First-principles data

| compound | space group | system | theory | remark | result |
|---|---|---|---|---|---|
| Ti | P63/mmc | Mn on a lattice site | r²SCAN | - | Mn site moment, m(Mn) 3.61 μ_B; relaxation volume ΔV_rel -2.5 Å^3; shortest Mn-Ti interatomic distance 2.85 Å |
| Al3Sc | Pm-3m | Mn migration by the vacancy mechanism, on Al's site, paired with a vacancy of Al | PBEsol on r2SCAN geometries | - | magnetic moment of Mn at the transition state 3.12 μ_B |
| Al1 Ru1 | Pm-3m | manganese replacing aluminum at the fault corresponding to the peak of the [001](110) GSFE curve | r²SCAN | this method probably overstates the magnetism | magnetic moment of Mn at the site nearest the fault plane 3.27 μ_B; magnetic moment of the manganese atom at a site remote from the fault plane 2.96 μ_B |
| N1 Ta2 | P-31m | Mn diffusion by exchange with a vacancy, replacing tantalum, with a tantalum-site vacancy as its partner | PBEsol on r2SCAN geometries | - | magnetic moment of Mn at the transition state 1.17 μ_B |
| Al1 As1 | F-43m | Mn_Al at the (110) APB, laterally displaced from the ideal structure, net charge -1 e (e > 0) | r²SCAN | - | magnetic moment of Mn at the site nearest the fault plane 4.34 μ_B; magnetic moment of the manganese atom at a site remote from the fault plane 4.39 μ_B |
| N1 Ti2 | P42/mnm | Mn diffusion by exchange with a vacancy, replacing titanium, with a titanium-site vacancy as its partner | r²SCAN | - | magnetic moment of Mn at the transition state 2.97 μ_B; relaxation volume at the saddle point -4.4 Å^3; nearest manganese-nitrogen distance at the transition state 2.00 Å |
| CdSe | P63mc | Mn on Cd's site at the I2 stacking fault on (0001), charge 0 | r²SCAN | - | magnetic moment of Mn at the site nearest the fault plane 4.53 μ_B; magnetic moment of the manganese atom at a site remote from the fault plane 4.54 μ_B |
| Hf1 N1 | Fm-3m | Mn_i diffusion | optB86b-vdW on r2SCAN geometries | - | magnetic moment of Mn at the transition state 0.74 μ_B |